Crystal  Space group  Case  Functional  Result
Ag3La4Zn2  P-3m1, no. 164  -  DFT (r2SCAN)  450 nm reflectance 55 %; 550 nm reflectance 64 %; 633 nm reflectance 64 %; 650 nm reflectance 64 %
La2Ru2Sn  C2/c, no. 15  119Sn Mössbauer parameters  DFT (r2SCAN)  Sn isomer shift δ (vs. CaSnO3 or SnO2) 1.72 mm/s; Mössbauer quadrupole splitting of tin 0.78 mm/s; principal component of the electric field gradient at the tin site -9.44 ×10²¹ V/m²; quadrupole asymmetry parameter for tin 0.11
Mg3Pd2Sn2  C2/m, no. 12  -  DFT (r2SCAN)  average partial charge on magnesium by Bader partitioning 1.54 e; average partial charge on palladium by Bader partitioning -1.84 e; average partial charge on tin by Bader partitioning -0.46 e
chromium germanium carbide MAX phase  -  -  DFT (r2SCAN)  interband imaginary permittivity ε″ at 3 eV 13; interband imaginary permittivity ε″ at 5 eV 11
cobalt triphosphide skutterudite  -  -  DFT (r2SCAN)  small-sphere absorption in water over the 400–700 nm range 3.1 μm²/μm³; small-sphere absorption in water over the 700–1350 nm range 0.22 μm²/μm³
CuIr3Ti4  Fmmm, no. 69  -  DFT (r2SCAN)  real part ε1 of the complex permittivity for 633 nm light 1.5; Im(ε) at 633 nm 18
B4O8Te  C2/c, no. 15  -  DFT (r2SCAN)  principal component of the electric field gradient at the tellurium site -45.6 ×10²¹ V/m²; quadrupole asymmetry parameter for tellurium 0.89
β-sodium aluminum dioxide  -  -  DFT (r2SCAN)  average electron effective mass 0.44 m₀
Ag4MnS8Y3  C2/m, no. 12  -  DFT (r2SCAN)  occupation n_4d per Ag atom 9.8; occupied Ag 4d band center relative to the valence band maximum -3.09 eV; occupation n_4d per Y atom 1.8; occupation n_3d per Mn atom 5.2; occupied Mn 3d band center relative to the valence band maximum -3.43 eV; occupation n_3p per S atom 4.9
MgCo2(PO4)2  P21/c  -  r2SCAN+U  second-order elastic constant C46 1.1 GPa
AuCuGe2Sr  I-4m2, no. 119  -  DFT (r2SCAN)  interband imaginary permittivity ε″ at 3 eV 15; interband imaginary permittivity ε″ at 5 eV 6.9
C20H13IO2S  P-1, no. 2  -  r2SCAN+rVV10  average partial charge on carbon by Bader partitioning 0.00 e; average partial charge on hydrogen by Bader partitioning 0.07 e; average partial charge on oxygen by Bader partitioning -1.24 e; average partial charge on sulfur by Bader partitioning 1.39 e; average partial charge on iodine by Bader partitioning 0.15 e
AuMn4S8  F-43m, no. 216  -  DFT (r2SCAN)  E_f -0.69 eV per atom
AgLa3Mg2  Cmmm, no. 65  -  DFT (r2SCAN)  wavelength of the reflectance dip 570 nm; R at the reflectance dip 55 %
CrO6Ta2  C2/m, no. 12  -  r2SCAN+U shifted to the HSE06 gap  refractive index at 14° from [001] at a wavelength of 589 nm 2.05; refractive index along the b axis at 589 nm 2.08; n (λ = 589 nm, E at 39° to a) 2.34
CaCdF6Mn  P4_2nm, no. 102  -  r2SCAN+U shifted to the HSE06 gap  refractive index for 589 nm light polarised normal to the c axis 1.48; index of refraction along c at a wavelength of 589 nm 1.51